anti-K2NiF4-type Bi₂Ca₄O; PET-OMat-S+D3(BJ) (machine-learned potential); volume per atom: 25.8 Å³/atom
BiAuOTe (Cmme); PET-MAD-S 1.6 (machine-learned potential); volume per atom: 21.9 Å³/atom
InYS₃ (Cm); HSE06+D3(BJ); calculated band gap: 1.98 eV
SrCaZn (P4/nmm); HSEsol; calculated band gap: 0.00 eV
La₂YMgO (P4/mmm); HSEsol; calculated band gap: 0.00 eV
MoPt2-type Pt₂W, under uniaxial strain of -2.25% in the [100] direction; PBEsol; calculated band gap: 0.00 eV
Pb₂CaBr₅Cl (Cm); r2SCAN+rVV10; average nearest-neighbor distance for bromine atoms: 2.932 Å; average nearest-neighbor distance for chlorine atoms: 2.700 Å
Ga4PBiSb2 (R3m); PBEsol; formation enthalpy: -0.08 eV atom⁻¹
Ba2Ca2Ag4As3P (Cm); r2SCAN (remark: doubtful); electron effective mass: 0.15 mₑ
MoZrSi₆ (P4/mmm); BEEF-vdW; average DOS within approximately ±0.2 eV of the Fermi level: 0.609 states/eV per atom; spin polarisation in the vicinity of the Fermi level: -6.13 %; maximum site-projected spin moment: 0.385 μB
YIrCoSi2 (I-4m2), on the lattice of CaIrCoSi2; LAK; average DOS within approximately ±0.2 eV of the Fermi level: 0.337 states/eV per atom
BiTiS₂ (P6̄m2), sheared by +3.6% between the [112̄0] and [0001] axes; PBEsol+DMFT; largest persistent d-electron local moment in the paramagnet: 0.376 μB; largest instantaneous d-shell moment m_inst: 1.556 μB; QP mass enhancement: 1.312
ScInGaN3 (P3m1), +1.5% uniaxial strain along [0001], other dimensions held; TM; strain energy: 3.304 meV per atom; uniaxial normal stress (compression negative): 5.647 GPa
CsCl-type CoTi; PBEsol+DMFT; largest persistent d-electron local moment in the paramagnet: 0.486 μB; largest instantaneous d-shell moment m_inst: 1.627 μB; QP mass enhancement: 1.694
AlRhIrTa (I4̄m2); HSE06; calculated band gap: 0.00 eV
MnTi₄Hf (P1̄); AM05; calculated band gap: 0.00 eV
ordered Ge₀.₇Si₀.₃ (Imm2); r2SCAN; calculated band gap: 0.61 eV
NbHf₂Ge (P4/mmm); PBEsol (remark: without LO-TO splitting); highest Γ-point phonon frequency: 197 cm-1
Pb₃Ge₂Si (P3m1), fixed Sn₃Ge₂Si cell; OFR2; calculated band gap: 0.00 eV
trigonal GeSb₄Te₇, under uniaxial strain of +0.8% in the [11̄00] direction; r2SCAN+rVV10; volume per atom: 31.8 Å³/atom
GdTeSe2O (P4/nmm); SevenNet-l3i5 (machine-learned potential); volume per atom: 22.9 Å³/atom
Mo₂ReS₄SeTe (Cm); r2SCAN+D3(BJ); average bond length from Mo to its 6 closest atoms: 2.470 Å; average bond length from Re to its 6 closest atoms: 2.476 Å
KSeO₂F (P2₁/m), under uniaxial strain of +0.8% in the [100] direction; PBEsol; volume per atom: 18.4 Å³/atom
KAsO3 (R-3); HSE06; formation enthalpy: -1.50 eV atom⁻¹
PdTeO₃ (P2₁/m), +1% biaxial (001) strain at constant perpendicular cell length; HSE06; calculated band gap: 2.15 eV
ordered Mg₀.₁₂₅Zn₀.₈₇₅S₀.₇₅Se₀.₂₅ (P3m1), fixed CdZn₇S₆Se₂ cell; r2SCAN; calculated lowest direct band-gap energy E_dir: 2.086 eV
Pb₃SeTe₂ (Immm); r2SCAN+rVV10+SOC (remark: doubtful: the gap is so narrow that the bands may be crossed or inverted); calculated lowest direct band-gap energy E_dir: 0.042 eV
cubic perovskite RuSrO₃; PBEsol; net magnetization: 0.28 μB/atom; vs experiment: RuSrO3 (GdFeO3-type orthorhombic perovskite, Pnma): saturation moment per atom 0.32 μB (approximate)
AlCu₂Ti₃ (P4/mmm); PET-OMat-S (machine-learned potential); frequency of the lowest Γ-point optical mode (negative values denote imaginary frequencies): 107.6 cm-1
WK₂O₂F₄ (C2/m); r2SCAN; calculated band gap: 2.87 eV
LaZnSi (P63/mmc); TM; average DOS within approximately ±0.2 eV of the Fermi level: 0.732 states/eV per atom
Ga₂In₂Y (I4/mmm); N12; formation enthalpy: -0.11 eV atom⁻¹